Calculated properties

[TPSS] SrO2 (Pa-3) (remark: doubtful: it includes the strain energy of another functional's geometry): formation energy = -1.87 eV per atom [experiment: SrO2 (I4/mmm): formation enthalpy = -2.188 eV/atom (298 K)]